Task: estimate the TASK result for a regular As-As bond near the Al2O3/As-terminated In0.5Ga0.5As(001) interface (1.2 Å below the upper Al2O3/As-terminated In0.5Ga0.5As(001) interface (interface 1), in the In0.5Ga0.5As) (remark: one site in one model; shallow levels aren't counted).
Answer: sole stable charge state within the In0.5Ga0.5As band gap 0.00 e